First-principles data

beta-trisilicon tetranitride [P6$_{3}$/m, hexagonal], Bi atom occupying a Si lattice site, net spin 1 μB at charge 0 and 0 μB at charge -1, in a metastable form at charge 0 / DD-r2SCAN (remark: it has rearranged away from the named sites; one charge is never the lowest (negative U); from an extrapolated curve; such barriers missed their lab check, and real ones can be far lower) / classical barrier for hole capture at charge state -1 (configuration-coordinate diagram): 0.65 eV
wurtzite AlN [P63mc], Zn on Al's site, net spin 1 μB at charge 0 and 0 μB at charge -1 / hybrid DFT (HSE06) (remark: from an extrapolated curve; such barriers missed their lab check, and real ones can be far lower) / classical barrier for hole capture at charge state -1 (configuration-coordinate diagram): 0.06 eV
diamond cubic elemental silicon [Fd$\bar{3}$m, cubic], Hf interstitial, net spin 2 μB at charge +2 and 3 μB at charge +1 / DFT (r2SCAN) (remark: the spin is unsure; from an extrapolated curve; such barriers missed their lab check, and real ones can be far lower) / classical barrier for hole capture at charge state +1 (configuration-coordinate diagram): 0.00 eV
monoclinic hafnium(IV) oxide [P2$_{1}$/c, monoclinic], B interstitial, net spin 0 μB at charge +1 and 1 μB at charge 0 / HISS (remark: one charge is never the lowest (negative U); from an extrapolated curve; such barriers missed their lab check, and real ones can be far lower) / classical activation energy for electron capture at charge +1, from the CC diagram: 0.02 eV / electron capture barrier from Marcus theory (initial charge state +1): 0.04 eV
sapphire (aluminum(III) oxide), Cd atom occupying an Al lattice site, net spin 1 μB at charge 0 and 0 μB at charge -1 / DFT (r2SCAN) (remark: from an extrapolated curve; such barriers missed their lab check, and real ones can be far lower) / classical barrier for hole capture at charge state -1 (configuration-coordinate diagram): 0.03 eV
4H-SiC [P63mc], vacancy of Si next to a vacancy of Si, on the quasi-cubic site of Si and the quasi-cubic site of Si, net spin 2 μB at charge 0 and 3 μB at charge -1 / DD-r2SCAN (remark: the same atoms are lower as another defect; the spin is unsure; may be a broken-symmetry spin state; from an extrapolated curve; such barriers missed their lab check, and real ones can be far lower) / classical barrier for hole capture at charge state -1 (configuration-coordinate diagram): 1.25 eV
α-quartz silicon(IV) oxide [P3$_{2}$21, trigonal], Au interstitial, net spin 1 μB at charge 0 and 0 μB at charge -1, in a metastable form at charge 0 / hybrid DFT (HSE06) (remark: one charge is never the lowest (negative U); from an extrapolated curve; such barriers missed their lab check, and real ones can be far lower) / classical barrier for hole capture at charge state -1 (configuration-coordinate diagram): 1.77 eV
monoclinic gallium sesquioxide, C atom occupying an O lattice site, on the O site with 3 Ga neighbours at a mean 1.87 Å, net spin 1 μB at charge +1 and 0 μB at charge 0 / DD-r2SCAN (remark: one charge is never the lowest (negative U); the host also self-traps holes; from an extrapolated curve; such barriers missed their lab check, and real ones can be far lower) / classical barrier for hole capture at charge state 0 (configuration-coordinate diagram): 0.41 eV
m-zirconium(IV) oxide, Si atom occupying a Zr lattice site, net spin 1 μB at charge +1 and 0 μB at charge 0, in a metastable form at charge 0 / HISS (remark: it has rearranged away from the named sites; the host also self-traps holes; from an extrapolated curve; such barriers missed their lab check, and real ones can be far lower) / classical barrier for hole capture at charge state 0 (configuration-coordinate diagram): 0.00 eV
hexagonal lanthanum sesquioxide [P$\bar{3}$m1, trigonal], La vacancy, net spin 0 μB at charge -1 and 1 μB at charge -2, in a metastable form at charge -2 / DFT (r2SCAN) (remark: one charge is never the lowest (negative U); the carrier changes its orbital on the way; one vibration describes it poorly; from an extrapolated curve; such barriers missed their lab check, and real ones can be far lower) / classical activation energy for electron capture at charge -1, from the CC diagram: 0.02 eV / electron capture barrier from Marcus theory (initial charge state -1): 0.02 eV
diamond-cubic germanium, substitutional Cu, net spin 1 μB at charge 0 and 2 μB at charge -1 / hybrid DFT (HSE06) (remark: the spin is unsure; from an extrapolated curve; such barriers missed their lab check, and real ones can be far lower) / classical activation energy for electron capture at charge 0, from the CC diagram: 2.39 eV / classical barrier for hole capture at charge state -1 (configuration-coordinate diagram): 0.12 eV